Computed values

Li2Ni2TeO6 [Cm] by r2SCAN+U -> heat of formation -1.57 eV per atom
KBa2Ta3O10 [Amm2] by r2SCAN+rVV10 -> net magnetization 0.00 μB per atom
TlTmTe2 [P63/mmc] by r2SCAN+rVV10 -> heat of formation -1.20 eV per atom
Ag2Ga3Cl13 [P1] by r2SCAN+rVV10 -> mean atomic volume 27.4 Å³/atom
Li6Ca3Mg2O8 [R-3m] by r2SCAN meta-GGA -> heat of formation -2.53 eV per atom
CsBi [P4122] by DFT (PBE) -> mean atomic volume 71.7 Å³/atom
FeCl3 [R-3c] by r2SCAN+U -> largest site-resolved magnetic moment 4.01 μB, magnetization 0.00 T, ferromagnetic stabilization energy relative to the lowest competing magnetic order -131 meV per magnetic atom; vs measured: FeCl3 (R-3): ordered moment 4.3 μB (for Fe, 4.2 K)
ThCr2Si2-type CeNi2As2 by r2SCAN meta-GGA -> D_calc 8.08 g/cm^3, energy relative to competing phases 31 meV/atom, crystal binding energy relative to isolated atoms 4.67 eV per atom, DOS at E_F 0.39 per eV per atom
LaTiF7 [Pmmn] by HSE06 hybrid DFT -> theoretical E_g^dir 6.21 eV
Li5Tm3Mg2N6 [C2/m] by r2SCAN meta-GGA -> D_calc 6.40 g/cm^3
KC2O3F3 [Cm] by PBE0 -> theoretical energy gap 7.84 eV
RbBr3 [P4/mmm] by r2SCAN+rVV10 -> mean atomic volume 40.6 Å³/atom
Cs2KMg3P3 [P-62m] by r2SCAN meta-GGA -> net magnetization 0.00 μB per atom
Rb2MgHfS4 [C2] by DD-r2SCANH with spin-orbit coupling -> theoretical energy gap 5.39 eV
Rb2SnBr5Cl [I4mm] by vdW-DF3-opt2 -> D_calc 4.15 g/cm^3, energy relative to competing phases 3 meV/atom
MnCoNiSb [F-43m] by DFT (PBE) -> D_calc 8.93 g/cm^3, energy relative to competing phases 120 meV/atom, crystal binding energy relative to isolated atoms 4.12 eV per atom, DOS at E_F 1.04 per eV per atom